## Zr3Rh6Fe2Co (C2/m)
PBEsol results
remark: not the ground state
longitudinal wave velocity of the polycrystalline aggregate: 5.404 km/s
polycrystalline shear wave velocity: 2.929 km/s
θ_D^el: 399.7 K